First-principles data

Q: What does r²SCAN+rVV10 give for LiFe<sub>2</sub>IO<sub>6</sub> in R3, #146 (in the unit cell of LiNi<sub>2</sub>IO<sub>6</sub>)?
A: The net magnetization is 0.00 μ_B/atom.

Task: estimate the r²SCAN result for RhPt<sub>2</sub>Zn<sub>3</sub> in P4/mmm, #123.
Answer: formation energy -0.57 eV atom⁻¹